Computed values

compound & symmetry & theory & result \\
\hline
YbAuGaAl2 & #107 & DFT-r2SCAN & magnitude of the Al quadrupole coupling constant 3.54 MHz; highest Al NQR frequency 0.991 MHz \\
PdTiTeO$_6$ & P-31c & DFT-r2SCAN & calculated dE_g^dir/d ln V 0.78 eV; normalized volume derivative of the magnetic moment, (V/M)(dM/dV) 0.13; modulus of hydrostatic compression 129 GPa \\